Computed values

| formula | method | remark | result |
|---|---|---|---|
| a single Sb adatom at an A step (with a square microfacet) of Pt(111) | PBEsol | the same calculation in r2SCAN+rVV10 missed its lab check on barriers | activation energy for adatom hopping on the upper terrace 0.272 eV; E_a for hopping along the step foot 0.672 eV; E_hop for descent over the step (from the upper edge) 0.614 eV; E_ES (hopping), descent saddle relative to terrace saddle 0.190 eV; step-descent barrier by exchange, from the upper step edge 0.597 eV; Ehrlich-Schwoebel (ES) barrier, exchange mechanism, as descent saddle minus terrace saddle 0.173 eV |
| a single Ni adatom at a B step (with a triangular microfacet) of Os(0001) | RPBE | the same calculation in r2SCAN+rVV10 missed its lab check on barriers | activation energy for adatom hopping on the upper terrace 0.317 eV; E_a for hopping along the step foot 0.485 eV; E_hop for descent over the step (from the upper edge) 0.393 eV; E_ES (hopping), descent saddle relative to terrace saddle 0.097 eV |
| single Sb adatom at a close-packed step of Au(100) | RPBE | the same calculation in r2SCAN+rVV10 missed its lab check on barriers | activation energy for adatom hopping on the upper terrace 0.832 eV; E_a for hopping along the step foot 0.392 eV; E_hop for descent over the step (from the upper edge) 1.014 eV; E_ES (hopping), descent saddle relative to terrace saddle 0.108 eV; step-descent barrier by exchange, from the upper step edge 0.817 eV; Ehrlich-Schwoebel (ES) barrier, exchange mechanism, as descent saddle minus terrace saddle -0.088 eV |
| isolated Al adatom at an Ag-alloyed A-type step edge on Al(111) (Ag in alternate edge sites) | PBEsol | the same calculation in r2SCAN+rVV10 missed its lab check on barriers; the adatom is metastable, as it's lower once it enters or rearranges the surface; the added element's arrangement is assumed | activation energy for adatom hopping on the upper terrace 0.038 eV; E_a for hopping along the step foot 0.383 eV; E_hop for descent over the step (from the upper edge) 0.270 eV; E_ES (hopping), descent saddle relative to terrace saddle 0.232 eV; step-descent barrier by exchange, from the upper step edge 0.270 eV; Ehrlich-Schwoebel (ES) barrier, exchange mechanism, as descent saddle minus terrace saddle 0.232 eV |